We ran harmonic transition-state theory on RPBE//rev-vdW-DF2 on the reaction HfHNF* → HfHF* + N* on Hf/N-terminated HfN(100) and found that its lg(k_fwd/s⁻¹) at 200 °C is -20.6, its lg(k_fwd/s⁻¹) at 300 °C is -14.8, its lg(k_fwd/s⁻¹) at 400 °C is -10.7 and its log10 of the reverse rate constant in s⁻¹ at 300 °C, per site at unit coverages is 7.0.
We ran r2SCAN with semicore states on an O atom (bonded to 3 Ga at 1.81 to 1.88 Å) (the higher in coupling of 2 such) in amorphous gallium zinc oxide with an atomic Ga:Zn ratio of 5:1 (undefected host, quenched structure no. 5) (remark: such values missed their lab check; a learned potential made the glass) and found that its ¹⁷O quadrupolar coupling constant C_Q is 5.08 MHz.
When indium diffusion via vacancies in nickel disilicide [Fm3̄m] (on the Si sublattice, in a pair with one Si vacancy) is calculated with r2SCAN, the Bader atomic charge of indium in the transition-state configuration is 0.61 e, the m_In at the TS is 0 μB, the defect relaxation volume in the saddle-point configuration is 2.1 Å^3, the d_min(In-Ni) at the TS is 2.45 angstrom and the d_min(In-Si) at the TS is 2.73 angstrom.
When 4H-SiC (P63mc) with Tl on 6.25% of the C sites (3.0×10²¹ cm⁻³) (periodic array of neutral dopants, site beside 4 Si (hexagonal), at the undoped r2SCAN lattice, site symmetry 3m, no spin-orbit coupling) is calculated with LAK on r2SCAN geometries (remark: not checked against measurements; the structure may be peculiar to so small a cell; another form is close in energy, and other methods may prefer it), the theoretical average energy of the next-to-lowest dopant band within the band gap, referenced to the valence-band maximum is 1.87 eV, the theoretical bottom of the second impurity band from the bottom of the gap, referenced to the valence band maximum is 1.49 eV, the theoretical top of the second-lowest impurity band in the gap above the valence band edge is 2.14 eV, the band filling of the second-lowest impurity band inside the gap is 100 %, the Tl weight of the second-lowest in-gap impurity band is 31 % and the Tl-neighbor fraction of the second-lowest IB in the gap is 26 %.
We ran rev-vdW-DF2 on a stack of 5 MoSe₂ monolayers in AbA BcB CaC BcB AbA order (site order: bottom to top, uppercase = anion) (remark: not checked against measurements) and found that its absolute VBM position (referenced to the vacuum above) is -5.147 eV and its conduction band minimum relative to the top vacuum level is -4.245 eV.
We ran DD-PBE0 on HSE06 geometries on Ti_Hf-Lu_Hf in monoclinic hafnium(IV) oxide (charge +2, spin 3/2, about C1 symmetry, nucleus: Hf with 7 O at 2.03 to 2.29 Å, 2.29 Å from the atom with the most spin) (remark: hardly checked against measurements for such a metal; the isotropic part lacks core polarization) and found that its isotropic hyperfine coupling constant of ¹⁷⁷Hf is -10.1 MHz and its axial part (A∥ − A_iso)/2 of the ¹⁷⁷Hf hyperfine tensor is -0.12 MHz.
When Nb_Si in β-trisilicon tetranitride (charge 0, spin 1/2, about Cs symmetry, nucleus: Si with 4 N at 1.73 to 1.75 Å, 4.58 Å from the atom with the most spin) is calculated with r2SCAN on HSE06 geometries (remark: the isotropic part lacks core polarization), the A_iso(²⁹Si) is -13.3 MHz and the anisotropic HF interaction constant b for ²⁹Si (defined by A∥ = a + 2b) is -0.94 MHz.
We ran optB86b-vdW on r2SCAN geometries on antimony diffusion via vacancies in zirconium disilicide [Cmcm] (replacing Si, paired with a vacancy on the Si sublattice, axis lengths c < a < b) (remark: not checked against measurements; activation energies built on it missed their lab check) and found that its migration energy in the (010) plane is 0.91 eV, its upper bound on the barrier to 3D long-range migration, Em is 2.42 eV and its E_saddle,max (solute hops) − E_min (solute–vacancy pair) is 0.62 eV.
When interstitial H in amorphous In-Ga-Zn-O with an In:Ga:Zn atomic ratio of 3:1:2 (independent structural model 7 with 168 atoms) is calculated with DD-PBE0 + transition-state theory with r2SCAN prefactors (remark: a learned potential made the glass; the activation energy is too high, to judge by measurements), the lg(D0 / cm² s⁻¹), charge state +1, Arrhenius fit over 100–400 °C is -0.6.
We ran r2SCAN + transition-state theory with a kT/h prefactor on Ge_2O≡Ge dangling bond near the Ge(001)/GeO₂ interface (0.9 Å into the Ge from interface 1, total charge 0, reaction: among the atoms of Ge-H + HCl, a step that breaks Ge-H and O-H and forms Ge-Cl and H-H) (remark: one path at one site in one model; a more direct path may be much lower; not checked against measurements) and found that its log10 of the zero-point-energy-corrected forward reaction frequency in Hz (s⁻¹) at 125 °C is -0.2 and its log10 of the zero-point-energy-corrected forward reaction frequency in Hz (s⁻¹) at 400 °C is 5.4.
We ran RPBE//rev-vdW-DF2 on the SiH₂CH₃ adsorbate on a tetragonal MoSi₂(112) slab with Si termination and a pre-existing Cl adlayer of 8.1 atoms nm⁻² (1.24 nm² of surface per periodic cell) (remark: the same calculation in rev-vdW-DF2 missed its lab check on clean surfaces; the surface itself rearranges; the layer rearranges into a higher form than its reference, and a lower one may exist; an adsorbed state may be short-lived; the layer has a lower arrangement that the search missed; may include a further rebuilding of the surface) and found that its reaction energy to form it from the gases CH₄, SiH₄ and H₂ is 1.56 eV and its E_ads − E_ads(clean surface), positive if weaker is 1.72 eV.
We ran r2SCAN+rVV10 on a single Co adatom on Cu(100) with Ir in a quarter of its top layer (remark: not checked against measurements; the adatom is partly embedded, or the surface buckles under it; the added element's arrangement is assumed) and found that its surface migration energy by the hopping mechanism, easiest direction is 0.523 eV.
When an O atom (neighbours Ga at 1.85 Å (which has 5 O), Ga at 1.85 Å (4 O), Ga at 1.98 Å (5 O)) in amorphous indium gallium oxide with an atomic In:Ga ratio of 1:2 (defect-free, melt-quenched sample 2, broadened by 1 eV, energy scale aligned to the experimental peak of ZnO) is calculated with r2SCAN with half a core hole (remark: not checked against measurements; a learned potential made the glass), the oxygen K-edge photoabsorption cross section at peak 1 of 3 is 1.25 Mb, the σ_peak (O K-edge, 2nd of 3 peaks) is 0.95 Mb and the O K-edge XANES intensity at the top of peak 3 of 3 (as a cross section) is 0.39 Mb.
We ran r2SCAN+rVV10 on the reaction Si-N + CH3OH → Si-OCH3 + H-N of one molecule with one Si-N bond in amorphous SiOCN network in which 11% of the atoms are hydrogen (simulation cell Si₄₀O₄₀N₁₈C₁₀H₁₄) (one scissile bond (1.75 Å) chosen for a low-lying product state, attacked Si centre bound to 2 O and 2 N, leaving-group N bound to 3 Si at 125° and 126° to the scissile bond) (remark: not checked against measurements; the glass is a bond-switching model) and found that its energy of the unreacted molecule adjacent to the bond vs. the isolated molecule and guest-free glass is -0.80 eV.
We ran PBEsol on tetragonal (P42/nmc) HfO2 with La on 6.25% of the cation sites and compensating vacancies on 1.56% of the O sites, with the dopants filling adjacent cation planes in turn, normal to the polar phase's c axis (stress-free, Hf30La2O63 cell) (remark: the same calculation in r2SCAN+rVV10 missed its lab check; the tetragonal cell is distorted, and is tetragonal only on average; linear only in small fields) and found that its mean static dielectric constant at fixed strain is 35.6, its smallest principal component of the clamped static dielectric tensor is 25.9, its intermediate principal low-frequency dielectric constant at constant strain, ionic plus electronic is 30.0 and its largest principal static relative permittivity ε^S is 51.0.
We ran r2SCAN with half a core hole on the O atom (of those within 4 Å) whose 1s level changes most at an O vacancy (charge +2) in amorphous In-Ga-Zn oxide (In:Ga:Zn = 4:2:3) (remark: such values missed their lab check; a learned potential made the glass; some sites aren't minima in HSE06; some sites include a lasting rearrangement of the glass) and found that its mean O K-edge centroid energy for O bonded to 3 In (3 sites, 528–548 eV window, 1 eV broadening, calibrated against the experimental ZnO peak) is 538.16 eV, its E_centroid (O K-edge XAS, 528–548 eV, 1 eV broadening, calibrated to expt. ZnO peak, avg. of the 3 sites bonded to 3 In + 1 Zn) is 538.18 eV, its O K-edge onset shift relative to the same atom without the defect, averaged over 24 sites is -0.06 eV, its O K-edge absorption onset shift relative to the same atom without the defect, minimum over 24 sites is -1.65 eV, its O K-edge absorption onset shift relative to the same atom without the defect, maximum over 24 sites is 0.92 eV and its 1σ scatter of the energy shift of the O K-edge XAS onset over 24 sites is 0.61 eV.
We ran r2SCAN on HSE06 geometries on vanadium at the aluminum position in α-aluminum(III) oxide (charge -1, spin 3/2, about C3 symmetry, nucleus: O with 3 Al at 1.80 to 1.92 Å and 1 V at 2.03 Å, 2.03 Å from the atom with the most spin, mean of 3 alike) and found that its ¹⁷O quadrupolar coupling constant CQ is 2.05 MHz and its net spin within the atom's Voronoi cell is 0.059 electrons.
We ran ωB97X-D3(BJ) on the reactant complex of the gas-phase protolysis Ta(OH)3F2 + H2O → Ta(OH)4F + HF (singlet) and found that its length of the Ta–F bond that is cleaved in the reaction is 1.93 angstrom, its Mayer bond order for the tantalum–fluorine bond that undergoes cleavage in the reaction is 0.91, its length of the H–O bond that is cleaved in the reaction is 0.97 angstrom, its Mayer bond order for the hydrogen–oxygen bond that undergoes cleavage in the reaction is 0.96, its Ta–O distance (bond formed in the reaction) is 2.34 angstrom and its Mayer bond order (MBO) of the Ta–O bond created during the reaction is 0.32.
When a Cl atom (in Cl5Si2; bonded to Si; one of 5 alike) of the adsorbed product of the step Ge-H* + Si2Cl6 → Ge-Si(SiCl3)Cl2* + HCl (SiCl3 = trichlorosilyl) on H-covered Ge(100)-p(2×1) with all dimers doubly occupied (one H per dimer Ge) (adsorbed at an areal density of 0.78/nm²) is calculated with r2SCAN on r2SCAN+rVV10 geometries (remark: the product may have lower forms), the Cl Bader charge (ground state) is -0.73 e, the Bader charge on core-ionised Cl, counting the hole's positive charge is 0.02 e, the Bader electron gain ΔN of the adsorbate in response to core ionization (overestimates the transferred charge) is 0.30 and the initial-state ΔBE(Cl 2p3/2) range across like atoms (max − min) is 0.11 eV.
When Rh(C₂H₄)₂(acac) adsorbed on Rh(211) precovered with 11.2 H per nm² (1.78 nm² cell, acac: acetylacetonate) is calculated with RPBE//rev-vdW-DF2 (remark: the same calculation in rev-vdW-DF2 missed its lab check on clean surfaces), the E_ads (negative if bound) is 0.70 eV and the E_ads − E_ads(clean surface), positive if weaker is 0.74 eV.
We ran RPBE on C on S's site next to N on S's site in 2H-MoS2 [P63/mmc] (2H polytype, at the measured lattice, charge -1, C3v symmetry) and found that its C-N bond distance at the defect site is 1.597 angstrom.
When the reaction Al(C2H5)3Cl* + TiCpCl2* → Ti(C2H5)CpCl2* + Al(C2H5)2Cl* on Al-terminated Al3Ti(110) is calculated with RPBE//rev-vdW-DF2 (remark: this method puts whole depositions too far uphill; a bond is so stretched that an adsorbate may be little more than its pieces), the surface reaction energy ΔE, each adsorbate in its own cell is 0.88 eV.
When the etch step (*Si)(*SiH)2Si(CH3) + HF(g) → (*Si)(*SiH)SiF(CH3) + *SiH2 (HF breaking the Si-Si chain bond) on Si(110) with a monolayer of H (one on each outermost Si atom) (computational cell spanning 1.25 nm² in the surface plane) is calculated with rev-vdW-DF2//r2SCAN+rVV10 (remark: not checked against measurements), the reactant adsorption energy (negative if bound) is -0.18 eV, the relative energy of the product (separated reactants = 0) is 0.28 eV and the ΔEr for the best of the sites examined (separated reactants to product) is 0.18 eV.
When the gas-phase dissociative ionization e⁻ + GeCl3(hfac) → GeCl3⁺ + hfac + 2 e⁻ (hfac: hexafluoroacetylacetonato) is calculated with PBE0-D3(BJ)//ωB97X-D3(BJ) (remark: not checked against measurements), the thermodynamic energy threshold E_thr at 0 K is 11.33 eV.
When Si_Sb in ordered AlSb₀.₅As₀.₅ [P4̄m2] (ordered alloy, chemical potentials referenced to the elemental phases) is calculated with rev-vdW-DF2 with HSE06 band edges (remark: not checked against measurements), the defect formation energy at mid-gap is 0.76 eV and the favored charge state for the Fermi level at the gap center is -1 e.
When a single Ta adatom at a close-packed step of Pt(100) is calculated with transition-state theory on RPBE with r2SCAN+rVV10's prefactor (remark: the same calculation in r2SCAN+rVV10 missed its lab check on barriers; the adatom is metastable, as it's lower once it enters or rearranges the surface; the prefactor is assumed, and may be tenfold off), the Γex per path for step descent at 25 °C is 1.5e+10 s⁻¹ and the Γex per path for step descent at 100 °C is 4.2e+10 s⁻¹.
When diffusion of the pair of substitutional Ag and a vacancy on Ni sites along the Σ3 (111)[1-10] symmetric tilt grain boundary in CsCl-type NiAl is calculated with PBEsol (remark: not checked against measurements; a lower path may exist), the Em along [11̄0] is 2.83 eV, the Em along [112̄] is 2.83 eV, the lowest activation energy for migration along the boundary minus that in the bulk is 0.24 eV and the migration barrier in the easiest direction minus the bulk's, plus the segregation energy is -0.63 eV.
When the reaction Ti(N(CH3)2)3* → Ti(N(CH3)2)2* + N(CH3)2* on Si/Ti-terminated C54-TiSi2(131) (axes a < b < c) is calculated with rev-vdW-DF2 (remark: this method missed its lab check), the transition-state energy relative to the adsorbed reactant is 1.09 eV.
We ran PBEsol on tetragonal (P42/nmc) Hf0.5Zr0.5O2 with Sc on 9.38% of the cation sites and V on 9.38% of the cation sites (stress-free, one quasi-random Hf13Zr13Sc3V3O64 cell) (remark: the same calculation in r2SCAN+rVV10 missed its lab check; the tetragonal cell is distorted, and is tetragonal only on average) and found that its mean static dielectric constant at fixed strain is 41.7, its smallest principal component of the clamped static dielectric tensor is 22.6, its intermediate principal low-frequency dielectric constant at constant strain, ionic plus electronic is 46.4 and its largest principal static relative permittivity ε^S is 56.1.
When Rh_Hf in ordered Hf₀.₅Zr₀.₅O₂ [Pc] (μ_tot(q = -2) = 1 μB, μ_tot(q = -3) = 0 μB, q = -3 in a metastable atomic configuration) is calculated with HSE06 (remark: a lower electronic state was found; one vibration describes it poorly; such barriers missed their lab check, and real ones can be far lower), the classical electron capture barrier at charge -2 from the configuration coordinate diagram is 0.03 eV and the Eb (Marcus), electron capture, q = -2 is 0.02 eV.
When the gas-phase dissociative electron attachment e⁻ + BMe2(dmae) → BMe2 + dmae⁻ (dmae: 2-dimethylaminoethoxo) is calculated with PBE0-D3(BJ)//ωB97X-D3(BJ) (remark: not checked against measurements), the thermodynamic energy threshold E_thr at 0 K is 4.03 eV.
We ran DD-PBE0 on HSE06 geometries on Si_Zr-Ge_Zr in monoclinic zirconium(IV) oxide (charge +1, spin 1/2, about C1 symmetry, nucleus: O with 1 Si at 1.67 Å and 2 Zr at 2.44 to 2.61 Å, 2.14 Å from the atom with the most spin) and found that its ¹⁷O isotropic hyperfine coupling constant is -68.3 MHz, its anisotropic part b of the ¹⁷O hyperfine interaction (A∥ = a_iso + 2b) is -64.2 MHz, its ¹⁷O quadrupolar coupling constant CQ is 6.51 MHz and its net spin within the atom's Voronoi cell is 0.390 electrons.